{"compound": "baddeleyite-type hafnia", "system": "point defect Taᵢ, charge +2, spin 1/2, about C1 symmetry, nucleus: O with 4 Hf at 2.15 to 2.46 Å, 1 Ta at 2.39 Å and 1 O at 2.41 Å, 2.39 Å from the atom with the most spin", "method": "hybrid DFT (HSE06)", "l = 1 component of the spin population in the atom's PAW sphere [electrons]": 0.001}
{"compound": "quartz (silicon dioxide)", "space_group": "P3₂21", "system": "Vac_{O}–Hf_{Si} complex, charge -1, spin 1/2, about C1 symmetry, nucleus: O with 2 Si at 1.60 to 1.62 Å, 3.58 Å from the atom with the most spin", "method": "hybrid DFT (HSE06)", "remark": "a lower, rearranged state exists", "l = 1 component of the spin population in the atom's PAW sphere [electrons]": 0.004}
{"compound": "β-silicon nitride", "space_group": "P6₃/m", "system": "point defect Tiᵢ, charge 0, spin 1, about Ci symmetry, nucleus: N with 3 Si at 1.73 to 1.74 Å, 3.29 Å from the atom with the most spin, mean of 2 alike", "method": "hybrid DFT (HSE06)", "remark": "this charge is never the stable one", "l = 1 component of the spin population in the atom's PAW sphere [electrons]": 0.006}
{"compound": "rutile (titania)", "system": "point defect Ga_{Ti}, charge +1, spin 1, about Cs symmetry, nucleus: O with 1 Ga at 2.02 Å and 2 Ti at 2.12 to 2.13 Å, with the most spin, mean of 2 alike", "method": "hybrid DFT (HSE06)", "l = 1 component of the spin population in the atom's PAW sphere [electrons]": 0.704}
{"compound": "Si2N2O", "space_group": "Cmc21", "system": "N on O's site next to interstitial H, charge +1, spin 1/2, about Cs symmetry, nucleus: N with 1 H at 1.03 Å and 2 Si at 1.78 Å, part of the defect and with the most spin", "method": "hybrid DFT (HSE06)", "l = 1 component of the spin population in the atom's PAW sphere [electrons]": 0.433}
{"compound": "monoclinic gallium(III) oxide", "system": "point defect Zn_{Ga}, charge +1, spin 1, on the Ga site with 4 O at a mean 1.84 Å, about Cs symmetry, nucleus: O with 3 Ga at 1.87 to 2.03 Å, 2.37 Å from the atom with the most spin, mean of 2 alike", "method": "hybrid DFT (HSE06)", "l = 1 component of the spin population in the atom's PAW sphere [electrons]": 0.206}
{"compound": "IGZO", "space_group": "P2/m", "system": "Vac_{Zn}–Al_{Zn} complex, Ga and Zn ordered in rows, charge 0, spin 1/2, about C1 symmetry, nucleus: O with 1 Ga at 1.90 Å and 1 Zn at 2.00 Å, with the most spin", "method": "hybrid DFT (HSE06)", "remark": "this charge is never the stable one", "l = 1 component of the spin population in the atom's PAW sphere [electrons]": 0.676}
{"compound": "monoclinic zirconium dioxide", "space_group": "P2₁/c", "system": "Vac_{Zr}–Vac_{O} complex, charge -1, spin 1/2, on the O site with 3 Zr at a mean 2.09 Å, about C1 symmetry, nucleus: O with 2 Zr at 1.93 to 2.00 Å, 2.82 Å from the atom with the most spin", "method": "hybrid DFT (HSE06)", "remark": "this charge is never the stable one", "l = 1 component of the spin population in the atom's PAW sphere [electrons]": 0.023}
{"compound": "tetragonal STO", "system": "point defect Mg_{Ti}, charge -1, spin 1/2, about C1 symmetry, nucleus: O with 1 Ti at 1.95 Å, 1 Mg at 2.10 Å and 2 Sr at 2.57 to 2.61 Å, with the most spin", "method": "hybrid DFT (HSE06)", "remark": "this charge is never the stable one; some of the distortion may be the host's own", "l = 1 component of the spin population in the atom's PAW sphere [electrons]": 0.440}
{"compound": "BN", "space_group": "F-43m", "system": "vacancy of B next to a vacancy of N, charge -1, spin 1/2, about Cs symmetry, nucleus: N with 3 B at 1.51 to 1.52 Å, with the most spin", "method": "hybrid DFT (HSE06)", "l = 1 component of the spin population in the atom's PAW sphere [electrons]": 0.449}
{"compound": "zincite (zinc(II) oxide)", "system": "N_{O}–Cu_{Zn} complex, charge 0, spin 1, about C1 symmetry, nucleus: O with 4 Zn at 1.96 to 1.99 Å, 3.72 Å from the atom with the most spin", "method": "hybrid DFT (HSE06)", "l = 1 component of the spin population in the atom's PAW sphere [electrons]": 0.026}
{"compound": "α-Al2O3", "space_group": "R-3c", "system": "Si on Al's site next to a vacancy of Al, charge -1, spin 1/2, about C1 symmetry, nucleus: O with 4 Al at 1.86 to 2.01 Å, 2.5 Å from the atom with the most spin", "method": "hybrid DFT (HSE06)", "l = 1 component of the spin population in the atom's PAW sphere [electrons]": 0.089}
{"compound": "wurtzite aluminum nitride", "system": "point defect Ge_{Al}, charge 0, spin 1/2, about Cs symmetry, nucleus: N with 3 Al at 1.86 to 1.89 Å and 1 Ge at 2.00 Å, 2.0 Å from the atom with the most spin", "method": "hybrid DFT (HSE06)", "remark": "this charge is never the stable one", "l = 1 component of the spin population in the atom's PAW sphere [electrons]": 0.073}
{"compound": "wurtzite GaN", "space_group": "P63mc", "system": "Mg on Ga's site next to a vacancy of Ga, charge -1, spin 3/2, about C1 symmetry, nucleus: N with 3 Ga at 1.93 Å, 3.51 Å from the atom with the most spin", "method": "hybrid DFT (HSE06)", "l = 1 component of the spin population in the atom's PAW sphere [electrons]": 0.516}
{"compound": "HfSiO4", "space_group": "I41/amd", "system": "Al on Si's site, charge 0, spin 1/2, about Cs symmetry, nucleus: O with 1 Al at 1.82 Å and 2 Hf at 2.20 to 2.35 Å, with the most spin", "method": "hybrid DFT (HSE06)", "remark": "a lower, rearranged state exists", "l = 1 component of the spin population in the atom's PAW sphere [electrons]": 0.670}
{"compound": "ordered Hf₀.₅Zr₀.₅O₂", "space_group": "Pc", "system": "Vac_{O}–Vac_{O} complex, polar orthorhombic phase, Hf and Zr in alternate (001) planes, charge +1, spin 1/2, on the O site with 1 Hf and 2 Zr at a mean 2.11 Å and the O site with 2 Hf and 2 Zr at a mean 2.19 Å, about C1 symmetry, nucleus: O with 2 Zr at 2.14 to 2.15 Å and 2 Hf at 2.15 to 2.29 Å, 2.14 Å from the atom with the most spin", "method": "hybrid DFT (HSE06)", "l = 1 component of the spin population in the atom's PAW sphere [electrons]": 0.008}